Calculated properties

We ran PBEsol on a (001) film of Sc$_4$TiSb$_5$ (about 14 Å thick ({100} on the underlying cubic axes), with Y for the outermost Sc) and found that its work function is 4.0 eV.
We ran HSE06 on a (100) film of Zr$_2$Ni$_2$Sb (about 10 Å thick (on the ordered crystal's own axes), with Co for the outermost Ni) and found that its work function is 3.4 eV.
We ran MACE-MPA-0 (machine-learned potential) on HfTiPt3 (Cmcm) and found that its formation energy is -1.0 eV per atom.
When Pb$_3$Sn$_2$S$_3$Se$_2$ (I4mm) is calculated with r2SCAN, the hole mass (harmonic mean over directions) is 0.182 m_e.